TeSe2 (C2/m), sheet, 4 layers
functional: HSE06+D3
calculated smallest valence-to-conduction band gap at the same k-point: 1.873 eV

rubidium calcium antimonide (RbCaSb) (P4/nmm), (100) surface, 10.7 Å film
functional: r2SCAN meta-GGA
calculated smallest valence-to-conduction band gap at the same k-point: 1.581 eV

calcium bismuth oxide (CaBi2O4) (Fdd2), (110) surface, 8.2 Å film
functional: DFT (PBEsol)
calculated smallest valence-to-conduction band gap at the same k-point: 1.871 eV

ordered Hg0.5Zn0.5Te (100) surface (Pmn21), 8.9 Å film
functional: HISS+SOC
calculated smallest valence-to-conduction band gap at the same k-point: 1.941 eV

AgLa2P2O (110) surface (C2/m), 12.1 Å film
functional: DFT-LDA
calculated smallest valence-to-conduction band gap at the same k-point: 0.601 eV

Ag2SiTe3 (Cc)
functional: HISS+SOC
calculated smallest valence-to-conduction band gap at the same k-point: 1.134 eV
harmonic average of the effective mass of holes over crystal directions: 0.213 m0

BiSbS3 (C2/m), 2D slab, 1 layer
functional: rev-vdW-DF2
calculated smallest valence-to-conduction band gap at the same k-point: 1.376 eV

yttrium nickel zinc oxide (Y2NiZnO6) (R-3), (11-20) surface, 8.1 Å film
functional: HSE06 hybrid DFT
calculated smallest valence-to-conduction band gap at the same k-point: 2.023 eV

rubidium niobium chloride (RbNbCl6) (R-3m), (11-20) surface, 14.4 Å film
functional: HSE12s
calculated smallest valence-to-conduction band gap at the same k-point: 3.345 eV

GaZn2NO2 (100) surface (Cmc21), 9.6 Å film
functional: HISS
calculated smallest valence-to-conduction band gap at the same k-point: 3.692 eV

magnesium cadmium sulfide (MgCd2S3) (P-3m1)
functional: HSE06 hybrid DFT
calculated smallest valence-to-conduction band gap at the same k-point: 2.521 eV

tetragonal TcCsO4 (001) surface, 10.4 Å film
functional: DFT-LDA
calculated smallest valence-to-conduction band gap at the same k-point: 3.413 eV